Computed values

compound & case & theory & remark & log10 of the net rate per site in s⁻¹ at 150 °C, ignoring competing reactions & log10 of the net rate per site in s⁻¹ at 250 °C, ignoring competing reactions & log10 of the net rate per site in s⁻¹ at 350 °C, ignoring competing reactions \\
\hline
bare W(110) & reaction ZrCp(NMe2)3 → Zr(C5H5)(NMe2)2* + NMe2* (ZrCp(NMe2)3 = (cyclopentadienyl)tris(dimethylamido)zirconium) at a full inhibitor layer of (dimethylamino)trimethylsilane (bound by SiMe3(NMe2) → SiC5H14N* + ½ H2; 2.0 per nm²), 1.48 nm² cell, gas at 10 Pa & transition-state theory on rev-vdW-DF2//r²SCAN+rVV10 & not checked against measurements; a product has no bond to the surface, and might desorb; an unconfirmed saddle; the inhibitors move aside, over an unknown barrier; the product can fall back, so it assumes a further step that takes 1 s; with estimated vibrations & -32.8 & -27.8 & -25.3 \\